Relaxed structures from a DFT study of Zn on Al's site near the interface of amorphous Al2O3 on amorphous InGaZn4O7

They can include metastable forms and reference structures, such as a clean host or a free molecule. Learned potentials proposed many of the starting structures, and made any amorphous part.

A periodic cell (Al103Ga22In22O310Zn89, charge -1), relaxed in HSE06:
546
Lattice="11 11 0 -11 11 0 0 0 25.5228" pbc="T T T"
O 2.205 11.273 0.014
Al 3.629 12.323 0.032
Zn 3.534 15.385 0.029
Zn 0.557 1.375 0.079
O -2.373 7.723 0.172
Zn 0.574 12.294 0.155
O 5.488 14.872 0.159
O -5.308 14.971 0.224
O -2.509 18.645 0.171
Al -0.352 4.624 0.321
Zn -5.939 8.764 0.337
Al -0.326 15.552 0.324
Zn 5.13 8.618 0.39
Zn 2.199 18.026 0.425
Zn -0.54 18.809 0.444
Zn -0.398 7.902 0.46
Ga -4.264 11.47 0.476
Ga 6.654 11.454 0.496
Zn 3.655 3.951 0.582
O -3.836 9.724 0.555
O 6.996 9.677 0.574
In -3.573 16.708 0.562
In -3.451 5.853 0.653
O 3.255 8.776 0.74
O -7.846 8.907 0.725
O 3.018 5.575 1.424
O -5.032 7.287 1.366
Zn -2.34 13.316 1.376
Zn 8.641 13.261 1.393
O 2.994 16.617 1.416
O 6.036 7.133 1.453
O 3.975 12.848 1.686
O -7.01 13.175 1.718
O -0.527 1.587 1.775
O -0.54 12.541 1.811
O -3.217 3.918 2.049
O -0.167 4.531 2.112
In 7.779 8.403 2.11
In -3.253 8.453 2.105
O -4.035 12.346 2.078
O 6.866 12.327 2.094
O -3.149 15.041 2.075
O -0.117 15.457 2.112
O 0.92 18.595 2.102
O 0.784 7.663 2.163
In 5.741 14.186 2.234
Zn -6.533 6.554 2.336
Zn 4.451 6.515 2.403
In -5.143 14.19 2.362
Zn 1.33 5.804 2.457
Zn 2.376 8.852 2.505
O -2.545 6.535 2.558
Zn -8.619 8.989 2.578
Zn 1.369 16.693 2.581
O -9.239 10.826 2.742
O -2.138 17.718 2.737
Zn -0.302 10.882 2.763
Zn 10.807 10.933 2.778
O -1.452 20.454 2.893
O -1.471 9.345 2.989
O 1.692 10.656 3.026
Ga 3.068 11.95 3.029
Ga -7.906 12.106 2.971
Zn 0.324 2.837 3.115
Zn 0.349 13.775 3.154
O 4.858 4.858 3.347
O 4.912 15.903 3.271
Zn -0.513 18.742 3.512
In -2.088 4.814 3.612
Zn -0.469 7.753 3.647
O 3.788 7.919 3.618
O -7.205 7.957 3.595
O -4.036 9.601 3.647
O 6.956 9.553 3.61
In -1.984 15.858 3.661
O 2.158 2.513 3.816
O -6.576 11.145 3.785
Zn -4.607 11.636 3.85
Zn 6.3 11.627 3.836
O 2.199 13.431 3.797
O 4.397 11.011 3.856
O 5.524 13.555 4.345
O 1.895 5.546 4.409
Zn -5.703 8.943 4.423
Zn 5.303 8.924 4.438
O -5.155 13.525 4.369
Ga 8.654 10.018 4.535
O 1.992 16.449 4.452
Ga -2.336 10.001 4.62
In 3.497 14.855 4.577
O -0.799 3.412 4.682
In 3.333 3.978 4.655
O -0.753 14.386 4.693
Zn -5.214 5.729 4.809
O -0.695 11.171 4.771
O 10.296 11.189 4.768
O 0.911 19.401 4.841
Zn -5.232 16.698 4.856
O -1.08 6.334 4.993
O 0.926 8.429 4.97
Zn 2.601 18.337 5.038
Zn 2.602 7.361 5.084
Zn 1.093 10.382 5.052
O -0.977 17.259 5.155
O -3.414 4.999 5.298
O 7.678 11.423 5.318
O -3.391 16.049 5.276
Zn -10.112 10.295 5.431
O -3.279 11.391 5.42
O -4.626 7.378 5.557
O 6.338 7.36 5.575
In 0.347 4.878 5.716
Zn -6.74 11.51 5.671
Zn 4.249 11.454 5.741
O -2.051 19.617 5.706
O -2.057 8.642 5.83
In 0.44 15.798 5.767
Ga -2.852 6.858 5.905
Zn 9.423 12.573 5.899
Ga -2.867 17.873 5.891
Zn -1.56 12.523 5.959
O -6.363 15.604 6.085
O 4.654 15.652 6.064
O 5.105 9.74 6.193
O -5.954 9.751 6.174
O -8.584 11.242 6.2
O 2.393 11.186 6.236
In -4.49 14.226 6.197
In 6.443 14.225 6.173
O 1.792 3.635 6.65
In -0.262 18.866 6.586
In -0.251 8 6.68
O 1.823 14.556 6.719
O 3.246 18.732 6.827
O 3.254 7.723 6.864
Zn -4.398 10.804 6.912
Zn 6.649 10.811 6.887
Zn 1.533 1.703 7
O -5.629 12.462 7.002
O 5.368 12.458 7.017
Zn 1.529 12.641 7.067
O 8.182 13.441 7.137
Zn -5.656 8.13 7.211
Zn 5.322 8.132 7.232
O -2.769 13.465 7.182
O 0.544 6.173 7.418
Zn -8.159 9.604 7.404
O 0.719 20.487 7.41
Zn 2.752 9.575 7.482
O 0.607 17.141 7.474
O -0.283 1.482 7.578
O -0.286 12.447 7.632
O -2.273 6.903 7.743
O 0.781 9.367 7.739
O -2.247 17.951 7.726
Zn 4.696 5.123 7.965
Zn 4.686 16.116 7.952
O 6.255 15.041 8.188
O -4.721 15.062 8.185
Zn 2.361 17.792 8.238
Zn 2.31 6.813 8.259
O -4.267 9.628 8.442
O 6.779 9.682 8.448
Zn -1.298 2.856 8.538
Ga 1.968 3.857 8.513
O -5.404 6.757 8.533
O 5.613 6.763 8.544
Zn -6.757 12.205 8.56
Zn 4.246 12.179 8.586
Zn -1.271 13.861 8.578
Ga 1.983 14.829 8.562
Zn 0.054 21.839 8.629
Zn 0.043 10.838 8.707
Zn -3.691 5.628 8.828
Zn -3.984 13.39 8.819
Zn 6.995 13.365 8.797
Zn -3.671 16.651 8.838
O -7.156 10.321 8.92
O 3.842 10.299 8.94
O -8.441 13.141 8.87
O 2.574 13.115 8.937
Zn -0.752 5.724 8.966
Zn -0.725 16.722 8.976
O 3.123 5.131 9.102
In -2.686 8.523 9.135
In 8.328 8.534 9.135
O 3.138 16.117 9.134
O -2.209 4.465 9.342
O 0.402 4.016 9.423
O -2.198 15.488 9.362
O 0.408 14.995 9.458
O -1.52 10.133 9.725
O 9.528 10.13 9.69
O 2.418 7.696 9.92
O -5.309 12.426 9.925
O 5.693 12.41 9.94
O 2.372 18.747 9.857
Zn 5.705 10.245 10.094
Zn -5.302 10.256 10.092
O 8.567 13.042 10.075
O -2.428 13.059 10.105
O -9.818 10.971 10.238
O -0.528 7.111 10.293
O 1.171 10.976 10.316
O -0.526 18.124 10.289
O -3.458 7.099 10.416
Zn -5.47 7.282 10.395
Zn 5.533 7.284 10.407
O -3.451 18.11 10.416
In -8.144 9.622 10.68
In 2.848 9.611 10.704
Ga -2.442 11.386 10.849
Ga 8.578 11.369 10.815
In -8.849 12.701 10.96
In 2.155 12.695 11.016
Ga -2.571 3.676 11.107
Ga 1.107 7.254 11.093
Ga -2.57 14.697 11.126
Ga 1.114 18.267 11.073
Zn 3.473 5.117 11.223
O -6.235 8.848 11.24
Zn 3.486 16.108 11.238
O 4.772 8.852 11.252
Zn 0.408 4.397 11.393
Zn -0.228 9.969 11.431
O -3.842 10.412 11.388
O 7.195 10.377 11.361
Ga -5.597 13.483 11.393
Ga 5.415 13.468 11.405
O -4.391 14.902 11.369
O 6.613 14.891 11.363
Zn 0.414 15.412 11.417
Zn -0.202 20.971 11.392
O -7.3 14.189 11.47
O 3.72 14.188 11.54
Zn -2.011 6.961 11.731
Zn -2.006 17.962 11.731
O -7.511 11.324 11.805
O 3.502 11.316 11.824
O -1.401 4.928 11.851
O -1.395 15.946 11.868
O 4.95 6.144 11.95
O -6.045 6.153 11.95
O 1.214 19.822 12.043
O 0.729 2.647 12.148
O 1.712 5.754 12.073
O 1.196 8.81 12.06
O 1.725 16.779 12.067
O -1.219 11.433 12.198
O 9.803 11.423 12.164
O 0.733 13.666 12.179
O -1.598 8.659 12.66
O -1.583 19.653 12.656
Zn -4.523 5.301 12.779
Zn -4.532 16.303 12.8
O -2.533 2.633 12.897
O -2.539 13.65 12.908
Zn -6.266 7.864 12.983
Zn 4.73 7.852 12.984
Zn -3.262 9.592 13.038
Zn 7.751 9.581 13.028
Ga -0.808 1.967 13.119
O -5.376 12.643 13.132
O 5.641 12.624 13.139
Ga -0.813 12.987 13.14
Al -6.885 11.539 13.409
Al 4.124 11.537 13.427
O -2.999 6.241 13.615
O -3.002 17.245 13.631
Zn 0.017 8.576 13.711
Zn 0.031 19.582 13.694
Zn -1.331 5.286 13.805
Zn -1.331 16.305 13.823
O 3.008 7.53 13.893
O 3.02 18.55 13.903
Al 2.015 6.061 14.051
O -4.66 8.337 14.111
O 6.34 8.332 14.101
Ga -3.889 13.422 14.125
Ga 7.119 13.419 14.121
Zn -6.693 14.242 14.11
Zn 4.304 14.266 14.062
Al 2.024 17.088 14.054
Zn 1.558 2.695 14.154
O 2.726 4.418 14.25
O 0.233 6.671 14.246
Zn 1.566 13.703 14.169
O 2.729 15.445 14.249
O -6.772 10 14.341
O 4.224 9.99 14.343
O -7.827 12.659 14.27
O 3.189 12.671 14.28
O 6.182 15.066 14.335
O 0.243 17.681 14.265
O 0.18 1.256 14.436
O -0.438 3.748 14.398
O 0.193 12.264 14.437
O -0.456 14.754 14.409
O -4.825 15.064 14.354
O 7.218 10.633 14.615
O -3.8 10.653 14.621
O 1.237 9.643 14.842
O 1.239 20.64 14.828
Al 2.851 8.925 14.948
Al -3.439 7.32 14.973
Al -8.144 8.943 14.962
Al -3.444 18.325 14.989
Al -5.218 9.776 15.271
Al 5.789 9.763 15.254
Al -10.632 11.001 15.563
Al 0.363 11.011 15.566
O -1.97 7.836 15.833
O -3.207 12.895 15.778
O 7.793 12.878 15.773
O -1.985 18.84 15.874
O 4.33 5.663 16.02
O 1.821 5.989 16.006
O -1.294 10.431 15.956
O 9.718 10.426 15.972
Al -2.883 11.188 15.993
Al 8.125 11.172 15.993
O 4.35 16.697 16.023
O 1.853 17.03 16.019
Al -0.233 3.775 16.118
Al 0.195 6.701 16.067
Al -0.232 14.79 16.124
Al -5.111 15.772 16.07
Al 5.891 15.776 16.053
Al 0.221 17.725 16.091
Al 2.958 4.406 16.172
O -4.178 6.372 16.234
O -6.424 14.219 16.18
O 4.587 14.247 16.157
Al 2.979 15.435 16.16
O -4.219 17.377 16.223
O 1.493 3.235 16.282
O 1.5 14.267 16.268
O -0.909 5.422 16.582
O 3.169 8.413 16.587
O -7.829 8.459 16.613
O -5.684 11.165 16.579
O 5.334 11.163 16.553
O -0.878 16.439 16.606
O -4.647 8.905 16.706
O 6.341 8.892 16.694
O -3.614 4.151 16.956
Al -1.276 8.967 16.953
O -3.604 15.163 16.98
Al -1.271 19.972 16.987
O 0.323 8.192 17.055
O -10.059 11.508 17.061
O 0.895 11.554 17.067
Al 4.843 12.781 17.104
O 0.338 19.216 17.083
O -1.154 2.867 17.235
Al -6.178 12.772 17.159
O -1.157 13.897 17.248
Al 3.49 6.47 17.404
Al 3.479 17.499 17.41
Al -2.483 5.38 17.517
Al 1.622 13.005 17.536
Al -3.049 13.542 17.536
Al 7.963 13.542 17.52
Al 1.618 1.976 17.56
Al -2.44 16.36 17.551
O -3.277 11.02 17.73
O 7.737 10.977 17.731
Al 6.404 7.447 17.786
Al -4.599 7.466 17.8
Al 1.912 8.652 17.83
O 3.29 12.529 17.93
O 3.068 15.728 17.942
Al 1.926 19.704 17.871
O 3.061 4.704 17.955
Al 6.078 10.236 17.975
Al -4.932 10.254 18
O -7.722 12.524 18.005
O -4.842 13.349 18.229
O 6.17 13.329 18.197
O -6.002 6.576 18.438
O 5.003 6.556 18.428
O -3.239 6.601 18.564
O 2.398 7.183 18.601
O -1.535 9.431 18.645
O -3.238 17.583 18.558
O 2.389 18.21 18.626
O -1.496 20.436 18.689
O 2.223 10.044 18.818
O 1.072 2.921 18.941
O -8.786 10.059 18.926
O 1.093 13.94 18.925
Al -0.821 3.074 19.091
O -1.868 4.564 19.059
O -5.014 8.82 19.08
O 5.982 8.81 19.067
O -2.208 12.899 19.081
O 8.786 12.881 19.072
Al -0.802 14.075 19.101
O -1.836 15.575 19.104
Al -2.065 11.139 19.23
Al 3.334 11.342 19.245
O 5.091 11.12 19.328
Al 8.943 11.127 19.251
O -5.912 11.138 19.361
Al -7.679 11.364 19.364
Al 2.492 4.173 19.518
Al 2.516 15.182 19.499
Al 5.733 14.079 19.712
Al -5.285 14.086 19.753
O -4.564 4.675 20.025
O 1.1 5.295 20.04
Al -1.008 8.493 20.027
Al -2.834 5.616 20.131
Al -5.817 5.92 20.069
Al 5.166 5.923 20.065
O 0.718 8.422 20.074
O -7.081 14.076 20.145
O 3.939 14.071 20.093
O -4.572 15.686 20.056
O 1.131 16.287 20.065
Al -2.831 16.628 20.145
Al -0.978 19.518 20.091
O -0.325 11.251 20.245
O 0.743 19.419 20.221
Al 1.989 6.955 20.297
O 10.68 11.249 20.304
Al 2.025 17.954 20.339
O -1.64 6.966 20.432
Al 1.176 10.142 20.394
O -1.689 18.014 20.448
Al 5.026 8.641 20.544
Al -9.801 10.156 20.541
O -3.24 10.81 20.542
O 3.543 5.576 20.616
Al -5.947 8.617 20.569
O 7.761 10.79 20.564
O 3.571 16.533 20.623
O 2.442 11.417 20.776
O -0.534 3.053 20.921
O 3.297 8.348 20.929
Al -4.883 11.33 20.905
Al 6.112 11.327 20.875
O -8.533 11.402 20.931
O -0.467 14.022 20.933
O -7.664 8.272 20.968
O 5.906 13.053 21.137
O -5.128 7.131 21.178
O 5.822 7.151 21.171
O -5.11 13.055 21.174
Al 0.514 4.379 21.399
Al 0.572 15.353 21.419
O -1.495 9.171 21.596
Al -0.252 12.421 21.65
Al -0.28 1.465 21.667
O -5.675 9.945 21.661
O 5.297 9.962 21.655
O -1.477 20.176 21.672
Al 4.255 13.604 21.834
Al -6.755 13.584 21.888
O 2.136 3.824 22.013
O -2.663 5.545 21.985
O 2.183 14.724 22.023
O -2.616 16.531 22.001
O 1.78 6.697 22.08
Al -1.969 7.292 22.145
O 1.847 17.59 22.132
Al -2.578 10.478 22.205
Al 8.408 10.472 22.241
Al -1.98 18.278 22.179
O 0.959 10.035 22.324
Al 3.244 5.338 22.475
O -10.079 10.082 22.472
O -1.762 12.129 22.497
O 9.222 12.113 22.533
Al 3.282 16.294 22.498
Al 2.35 11.294 22.565
Al -7.979 8.01 22.745
Al 2.922 8.091 22.688
Al -8.718 11.36 22.818
O 3.959 12.126 22.759
O 4.705 15.042 22.814
O -6.325 15.075 22.797
O 1.013 1.732 22.887
O -0.278 4.85 22.927
O -7.025 12.13 22.873
O 1.064 12.581 22.927
Al 5.936 7.225 23.043
O -3.339 7.895 23.002
O 7.615 7.912 22.981
O -4.148 11.311 22.951
O 6.826 11.311 22.975
O -0.217 15.778 22.959
O -6.76 6.759 23.146
O 4.16 6.846 23.139
Al -4.998 7.182 23.081
O -0.585 7.51 23.246
Al -2.101 4.607 23.333
Al -2.051 15.561 23.32
O -0.575 18.444 23.263
Al -0.366 9.304 23.369
Al -5.915 10.468 23.393
Al 5.062 10.544 23.378
O -3.478 14.381 23.367
O 7.536 14.365 23.395
Al -0.416 20.261 23.411
O -7.675 9.721 23.451
O 3.253 9.838 23.468
Al 7.883 12.65 23.539
Al -3.108 12.663 23.505
Al 0.752 6.369 23.601
Al 0.83 17.326 23.656
Al 1.613 3.364 23.767
Al 1.635 14.24 23.76
O -2.013 9.934 23.857
O 8.933 9.908 23.916
O 2.191 5.185 24.005
Al -5.01 15.211 23.974
Al 6.024 15.191 24.003
O -5.185 8.797 24.085
O 5.751 8.844 24.082
O 2.266 16.042 24.069
O -4.519 16.876 24.13
O -4.441 5.839 24.202
O 1.921 7.876 24.187
O 1.947 18.795 24.198
Al -3.24 8.842 24.549
Al 7.677 8.827 24.546
O -8.024 13.884 24.743
O 2.994 13.703 24.766
Al -8.936 9.508 24.903
O -9.011 11.305 24.909
Al 2.146 9.517 25.017
O 0.348 3.22 25.077
O -1.96 4.762 25.11
O 0.318 9.553 25.07
O -5.846 11.148 25.133
O 5.058 11.391 25.071
O 0.374 14.128 25.083
O -1.944 15.713 25.104
O 0.25 20.387 25.124
O -2.944 12.497 25.226
O 8.005 12.444 25.258
O 0.357 6.162 25.411
Zn 2.57 6.577 25.424
Zn -7.329 12.275 25.359
O 0.341 17.11 25.421
